formula, symmetry, system, method, result
Zr2AlN MAX phase, -, "(0001) biaxial strain, ε = +1.6%", GGA-PBEsol, calculated band gap 0.00 eV
In2GaAs2Sb, Cm, -0.8% biaxial strain in the (100) plane, PET-OMat-S (machine-learned potential), "energy relative to the unstrained cell 1.101 meV/atom; mean in-plane stress, positive in tension -0.765 GPa"
Ge3Si, P-6m2, -1% [0001] uniaxial strain, DFT-LDA, lowest optical phonon at the zone centre (negative if imaginary) 51.93 cm⁻¹
BaBeS2, P3m1, -, GGA-PBE, volume 26.4 Å³/atom